First-principles data

| Crystal | Symmetry | Method | ΔHf [eV/atom] |
|---|---|---|---|
| Re3Ru | Imm2 | DFT-PBEsol | -0.1 |